Calculated properties

With r2SCAN, we obtain for orthorhombic InAl₂B₂BiSb₄ (space group Imm2) an E_form of 0.18 eV atom⁻¹.
Calculations on cubic perovskite TiBaO₃ with HSE06 yield an E_form of -3.27 eV atom⁻¹. Measurements on TiBaO3 (P4mm) find a formation enthalpy of -1659.8 kJ/mol (298 K).
With WC, we obtain for orthorhombic Ga₂CoFe₅ (space group Pbam) (remark: doubtful: it includes the strain energy of another functional's geometry) an E_form of -0.12 eV atom⁻¹.
With r2SCAN, we obtain for tetragonal Ga₂AgPt₄Fe (space group P4/mmm) (remark: not the ground state; doubtful: it includes the strain energy of another functional's geometry) an E_form of -0.41 eV atom⁻¹.